DFT results

formula & case & functional & remark & binding energy per atom relative to isolated adatoms (positive = bound) [eV] & energy to remove one atom from the cluster as an isolated adatom [eV] & E$_{f}$/atom, referenced to the bulk metal [eV] & per-atom atomization energy of the supported cluster, to free atoms and the bare surface [eV] & energy to split into supported clusters of 4 and 2 atoms [eV] & energy to split into supported clusters of 3 and 3 atoms [eV] \\
\hline
6 Mo atoms clustered on an α-cristobalite SiO$_{2}$(101) surface having 4.9 single surface hydroxyls (one OH per Si) per nm² & lowest form found, unreacted with the surface & PBEsol & the same calculation in r2SCAN+rVV10 missed its lab check; may include a change of the surface itself; rests on an intact structure that is metastable against reacting with the surface & 3.85 & 4.70 & 2.97 & 4.15 & 4.54 & 6.10 \\